First-principles data

Task: estimate the CCSD(T)//ωB97X-D3(BJ) result for the gas-phase dissociative electron attachment e⁻ + RhMeF → RhF⁻ + CH3 (remark: not checked against measurements; a ground state's spin is unsure).
Answer: thermochemical threshold energy at 0 K 0.91 eV

Task: estimate the scalar-relativistic ωB97M-V result for an isolated pair of neutral H and Ga atoms (lowest electronic state found, head-on collision, by centre-of-mass energy) (remark: not checked against measurements).
Answer: distance of closest approach (at 1000 eV) 0.1628 Å and distance of closest approach (at 3000 eV) 0.0828 Å

Q: What does PBE0-D3(BJ)//ωB97X-D3(BJ) give for the gas-phase electron-impact dissociative ionization e + SiHF → SiH⁺ + F + 2e (remark: not checked against measurements)?
A: The thermochemical threshold energy at 0 K is 14.03 eV.

Q: What does ωB97M-V//ωB97X-D3(BJ) give for gaseous Mo(MeCp)(CO)2⁺ (cation of: dicarbonyl(methylcyclopentadienyl)molybdenum) (remark: a ground state's spin is unsure)?
A: The ground-state spin multiplicity is 3.

Q: What does ωB97X-D3(BJ) give for gaseous AuMe(PF3) (name: methyl(trifluorophosphine)gold)?
A: The Hirshfeld charge on the Au atom is 0.16 e, the Hirshfeld charge on the methyl ligand is -0.26 e and the Hirshfeld charge on the trifluorophosphine ligand is 0.10 e.

Q: What does r²SCAN give for boron at the coincidence-lattice interface of molybdenum (110) with the titanium-terminated (111) face of TiN (one solute atom per 0.98 nm², matched at 14:13 surface cells, rotated by 0.8°, TiN strained by 0.2% and -2.7%) (remark: not checked against measurements; an idealized interface, with no sites tried inside the TiN)?
A: The segregation energy from an interstitial site in bulk Mo (negative if bound) (most stable site) is -1.94 eV.

Task: estimate the r²SCAN+rVV10//rev-vdW-DF2 result for Ru(cyclo[C(CH2CH3)CCHCHCH])(EtCp) adsorbed on Ru(10-15) (remark: the same calculation in rev-vdW-DF2 missed its lab check).
Answer: formation energy (against Ru(s), CH4(g) and H2(g)) 10.61 eV

Q: What does r²SCAN+SOC + Boltzmann transport with a constant mean free path give for YMgAl (P-62m) (r2SCAN structure) (remark: not checked against measurements)?
A: The transverse orbital magnetoresistance Δρ/ρ (averaged over three axes, with field times mean free path at 100 T nm) is 2.3 %, the transverse orbital magnetoresistance Δρ/ρ (averaged over three axes, with field times mean free path at 1000 T nm) is 100 %, the longitudinal orbital magnetoresistance Δρ/ρ (averaged over three axes, with field times mean free path at 100 T nm) is 0.54 % and the longitudinal orbital magnetoresistance Δρ/ρ (averaged over three axes, with field times mean free path at 1000 T nm) is 11 %.

Task: estimate the HSE result for wurtzite Al0.75Sc0.25N with Hf on 18.8% of the cation sites and compensating vacancies on 6.25% of the cation sites (stress-free, one quasi-random Al24Sc12Hf9N48 cell).
Answer: longitudinal sound speed along c at open circuit 6.66 km/s

Q: What does r²SCAN+rVV10 give for the reaction O-H* + ZnCl2 → O-ZnCl* + HCl (first ligand exchange) on hydroxylated rutile SnO2(110), with 4.7 terminal OH and 4.7 bridging OH per nm² (1.29 nm² cell) (remark: this method missed its lab check on barriers; a higher saddle may lie on the way; sensitive to the slab's thickness)?
A: The activation barrier (from the adsorbed state) is 1.18 eV, the transition-state energy (relative to the separated reactants) is -0.45 eV, the reverse barrier (from the adsorbed products) is 0.24 eV and the overall barrier (largest rise from any state to a later one, desorption included) is 1.49 eV.

Q: What does r²SCAN give for Be_Ga at the (11-20) prismatic stacking fault in gallium mononitride (P6<sub>3</sub>mc, no. 186) (with a shift of 1/2[1-101], charge -1)?
A: The Bader charge of Be (on the site nearest the fault plane) is 1.73 e, the distance from Be to its nearest atom (on the site nearest the fault plane) is 1.785 Å, the Bader charge of Be (far from the fault) is 1.74 e and the distance from Be to its nearest atom (far from the fault) is 1.827 Å.

Task: estimate the HSE result for interstitial Ru in diamond (carbon) (remark: a lower state may be missing; not converged with the cell's size; this method missed its lab check on levels).
Answer: zero phonon line (electron capture at charge +1) 2.97 eV, relaxation energy (electron capture at charge +1) 0.13 eV, mean phonon energy (electron capture at charge +1) 104 meV, lower bound on the Huang Rhys factor (electron capture at charge +1) 1.2, classical barrier to nonradiative capture (electron capture at charge +1) 16.04 eV and emission peak if radiative (electron capture at charge +1) 2.84 eV

Q: What does ωB97X-D3(BJ) give for gaseous WH2Cp2?
A: The dipole moment is 1.55 D.

Q: What does RPBE//rev-vdW-DF2 give for the CH<sub>2</sub>CCH* → CHCCH* + H* step on the Si-terminated IrSi(011) slab (axes b < a < c)?
A: The activation barrier from the adsorbed reactant is 1.13 eV.

Task: estimate the r²SCAN-D4//ωB97X-D3(BJ) result for gaseous CrO2 (name: chromium dioxide) (remark: not checked against measurements).
Answer: vertical electron affinity 2.36 eV, adiabatic electron affinity 2.51 eV and anion vertical detachment energy 2.60 eV

Task: estimate the r²SCAN result for aluminium (Fm-3m, no. 225) (in compression along [110], other stresses relaxed) (remark: past the first instability in r2SCAN).
Answer: strain energy (at 14% compressive strain) 220.5 meV/atom, strain energy (at 16% compressive strain) 317.9 meV/atom, strain energy (at 18% compressive strain) 443.4 meV/atom, strain energy (at 20% compressive strain) 602.7 meV/atom, strain energy (at 22% compressive strain) 802.4 meV/atom and strain energy (at 24% compressive strain) 1050.3 meV/atom

Task: estimate the rev-vdW-DF2 result for the reaction CNH* → CN* + H* on Si-terminated MnP-type RhSi(011) (axes b < a < c) (remark: this method missed its lab check).
Answer: activation barrier from the adsorbed reactant 0.95 eV

Task: estimate the LAK on r²SCAN geometries result for a Zn atom (bonded to 4 O; 3.43 Å from the defect) at an O vacancy (charge 0; the missing O was bonded to 1 In and 2 Ga; nearest metals Ga at 1.4 Å, In at 1.7 Å, Ga at 2.9 Å, Zn at 3.3 Å and Ga at 3.4 Å) in amorphous mixed oxide of indium, gallium and zinc in the atomic proportions 1:2:1 (remark: such values missed their lab check; a learned potential made the glass; the sign means little, as η is near 1).
Answer: quadrupole coupling C_Q of ⁶⁷Zn -21.7 MHz

Q: What does ωB97M-V/C-PCM//B3LYP-D4 give for the aqueous cleavage of the B-O bond of [B(OH)2(OOH)-OH]⁻ by H2O2 (keeping its O-O bond) (3 further explicit waters, etchant at 1 mol/L, dissociative path) (remark: this method missed its lab check; the change with temperature is unreliable)?
A: The log10 of the Eyring rate per bond in s⁻¹ (80 °C, 1 mol/L of etchant) is 4.1.

Task: estimate the B3LYP-D4/C-PCM result for the GaF<sub>2</sub>(H<sub>2</sub>O)-OGa(OH)<sub>2</sub>(H<sub>2</sub>O) cluster model of Ga<sub>2</sub>O<sub>3</sub> at the third transition state of gallium–oxygen bond scission by HF<sub>2</sub>⁻ in water (3 further explicit waters, etchant at 1 mol/L, a path on which the metal first binds the new group; at this point: Ga-O breaks).
Answer: Ga-O distance (bond to the leaving group) 3.015 Å and magnitude of the imaginary frequency 77 cm-1

Task: estimate the r²SCAN on HSE06 geometries result for B incorporated on the Si sublattice adjacent to O incorporated on the N sublattice in β-trisilicon tetranitride (charge -1, spin 1/2, on the N site with 3 Si at a mean 1.74 Å, about C1 symmetry, nucleus: Si with 4 N at 1.71 to 1.80 Å and 1 B at 2.27 Å, 2.27 Å from the atom with the most spin) (remark: this charge is never the stable one; the isotropic part lacks core polarization).
Answer: isotropic ²⁹Si hyperfine coupling a -3.63 MHz and axial ²⁹Si hyperfine coupling b (A∥ = a + 2b) -11.8 MHz

Task: estimate the RPBE ΔSCF on r²SCAN+rVV10 geometries result for a C atom (bonded to 3 H and C; one of 2 alike) of intact adsorbed Ru(EtCp)2 on pristine rhodium (111) substrate (coverage 1.01 per nm²) (remark: its lab check passed, but had no case like this; partly dissociated, with a bond stretched by over 18%).
Answer: core-level C 1s binding energy (from the Fermi level, calibrated to one measured line) 284.35 eV

Task: estimate the scalar-relativistic r²SCAN result for a neutral Sc atom interacting with a neutral Re atom in vacuum (lowest electronic state found, relative to the separate atoms) (remark: not checked against measurements).
Answer: interaction energy (0.7 Å apart) 641.8 eV, interaction energy (0.8 Å apart) 370.9 eV and interaction energy (0.9 Å apart) 217.6 eV

Task: estimate the CCSD(T)//ωB97X-D3(BJ) result for the reaction Mo(O)H<sub>2</sub>(g) + e⁻ → MoH<sub>2</sub>⁺(g, rearranged) + O⁻(g) + e⁻ (remark: not checked against measurements; some of this molecule's thresholds have a large triples correction).
Answer: thermochemical threshold energy at 0 K 12.19 eV

Task: estimate the HSE06//r²SCAN+rVV10 result for α-cristobalite SiO<sub>2</sub>(101) with a single-silanol density of 4.9 nm⁻², after 0.6 nm⁻² of OH were swapped for Cl (1.63 nm² cell).
Answer: highest occupied level of the slab (relative to vacuum) -9.16 eV and lowest unoccupied level of the slab (relative to vacuum) -1.42 eV

Q: What does r²SCAN+rVV10 give for Ti:Hf<sub>0.5</sub>Zr<sub>0.5</sub>O<sub>2</sub> in the antipolar Pbca phase, 6.25 cation% Ti (clamped to the polar phase's (111) plane at -1% biaxial strain, in its own lowest orientation, one quasi-random Hf15Zr15Ti2O64 cell)?
A: The effective coordination number of O is 3.4 and the mean bond length of O is 2.124 Å.

Q: What does PBE0-D3(BJ)/SMD//B3LYP-D4 give for wet-chemical Ge-H bond oxidation by aqueous H<sub>2</sub>O<sub>2</sub> in a Ge(SiH<sub>3</sub>)<sub>2</sub>F-H cluster representing SiGe (3 further explicit waters, etchant at 1 mol/L, a second alternative to the lowest path found, multistep oxidation) (remark: this method missed its lab check; rough, as a constrained structure stands in for a saddle; a closed shell was kept, though an open one is lower; ωB97M-V's barriers for Ge and SiGe are far above those from measured etch rates)?
A: The Gibbs energy barrier at 25 °C (largest rise from the reactants or any minimum reached first) is 134.0 kJ/mol.

Q: What does HSE06-D3(BJ)//r²SCAN+rVV10 give for the reaction O-Si(SiCl3)Cl2* + H2O → O-Si(SiCl3)Cl(OH)* + HCl (co-reactant's ligand exchange; following O-H* + Si2Cl6 → O-Si(SiCl3)Cl2* + HCl; the grafted Si is bonded to one O of the surface; SiCl3 = trichlorosilyl) on amorphous InGaZnO4 with 6.9 OH per nm² (1.16 nm² cell) (remark: not checked against measurements; one patch of a glass that a learned potential made)?
A: The adsorption energy before reaction (negative if bound) is -0.64 eV, the reaction energy (from the separated reactants to the separated products) is -0.04 eV, the reaction energy (from the separated reactants to the separated products, at the best site found) is -0.30 eV, the reaction energy (from the separated reactants to the adsorbed products, before desorption) is -0.44 eV and the desorption energy of the gaseous product is 0.40 eV.

Q: What does r²SCAN+SOC give for CaNiGeH (P4/nmm, no. 129) (r2SCAN structure)?
A: The product ρλ of resistivity and mean free path (constant mean free path, along a) is 10.7 ×10⁻¹⁶ Ω m², the product ρλ of resistivity and mean free path (constant mean free path, along c) is 164 ×10⁻¹⁶ Ω m² and the product ρλ of resistivity and mean free path (constant mean free path, from the conductivity's mean over directions) is 15.6 ×10⁻¹⁶ Ω m².

Q: What does HSE06-D3(BJ)//r²SCAN+rVV10 with a CCSD(T) cluster correction give for the etch step (*Si)2SiCl2 + Cl(g) → (*Si)SiCl3 + *Si• (Cl• breaking the Si-Si back bond; once the site has reacted with 1 HCl) on H-terminated Si(111) with one H per top-layer Si atom (1.15 nm² cell) (remark: not checked against measurements; the path was followed in a higher electronic state; without the halogen atom's spin-orbit coupling)?
A: The reaction energy (from the separated reactants to the product) is -1.55 eV.

Task: estimate the r²SCAN+rVV10 result for Al(OEt)3 adsorbed on bare Cu(111) (coverage 0.67 per nm², intact) (remark: this method missed its lab check; counts from the monomer, though the vapour can be largely dimers).
Answer: adsorption energy (negative if bound) -2.10 eV

Q: What does HSE give for a native P interstitial in cubic gallium monophosphide (in its lowest form at each charge) (remark: not checked against measurements)?
A: The relaxation volume (charge -1, Fermi level at the valence band top) is 22.0 Å³, the relaxation volume (charge -1, Fermi level at the conduction band bottom) is 25.2 Å³, the slope of the formation energy with tensile biaxial strain in the (001) plane (charge -1, Fermi level at the valence band top, minimum over orientations) is -219 meV/%, the slope of the formation energy with tensile biaxial strain in the (001) plane (charge -1, Fermi level at the valence band top, maximum over orientations) is -35 meV/%, the slope of the formation energy with tensile strain under uniaxial stress along [110] (charge -1, Fermi level at the valence band top, minimum over orientations) is -107 meV/% and the slope of the formation energy with tensile strain under uniaxial stress along [110] (charge -1, Fermi level at the valence band top, maximum over orientations) is -17 meV/%.